Task: estimate the r²SCAN+rVV10 shifted to the HSE06 gap result for Cl6 Cu1 In1 K1 [C2, monoclinic].
Answer: direct optical absorption onset E_onset at 1 μm⁻¹ 3.09 eV, calculated absorption edge offset above Eg 0.16 eV, direct optical absorption onset E_onset at 10 μm⁻¹ 3.98 eV, linear absorption coefficient (direct transitions, 589 nm) 0.00 per μm and maximum theoretical PV efficiency for a 0.5-micrometer-thick absorber (direct absorption only) 1.4 %

Task: estimate the r2SCAN result for Zr3Ni2CuAl3 [P-62m].
Answer: interband contribution to ε2 at 0.5 eV 31, interband contribution to ε2 at 0.75 eV 44, interband contribution to ε2 at 1 eV 34, interband contribution to ε2 at 1.25 eV 38, interband contribution to ε2 at 1.5 eV 31 and interband contribution to ε2 at 2 eV 29

Task: estimate the r2SCAN result for D019 Fe₃Ge.
Answer: ε1 at 633 nm 0.53 and imaginary part of the dielectric function at 633 nm 22

Task: estimate the r²SCAN+rVV10 result for Ba6 Br2 H1 N3 [P-3m1, trigonal].
Answer: effective hole mass parallel to the ab plane 1.9 m_0 and hole eff. mass (c direction) 2.6 m_0

Task: estimate the r2SCAN result for Ge6 Pd1 Y2 [Amm2, orthorhombic].
Answer: ρλ along the worst axis 55.0 ×10⁻¹⁶ Ω m²

Task: estimate the r²SCAN+rVV10 result for Rb2AgCaCl5 [Cmc21].
Answer: mean Bader basin volume V_Bader of Rb 26.6 Å^3, mean Bader basin volume V_Bader of Ag 22.9 Å^3, mean Bader basin volume V_Bader of Ca 13.4 Å^3 and mean Bader basin volume V_Bader of Cl 32.5 Å^3

Task: estimate the r2SCAN result for Al1 Co1 Pd1 Ti1 [F-43m, cubic].
Answer: Fermi-level DOS projected onto Ti 3d orbitals (per eV per Ti atom) 0.75, Fermi-level DOS projected onto Co 3d orbitals (per eV per Co atom) 0.27, Fermi-level DOS projected onto Pd 4d orbitals (per eV per Pd atom) 0.20 and Fermi-level DOS projected onto Al 3p orbitals (per eV per Al atom) 0.20

Q: What does r2SCAN give for Ga1 Ni4 Zr1 [F-43m, cubic]?
A: The unscreened plasma frequency is 3.18 eV, the root-mean-square Fermi velocity is 2.44 ×10⁵ m/s and the product of electrical resistivity ρ and carrier mean free path λ is 13.4 ×10⁻¹⁶ Ω m².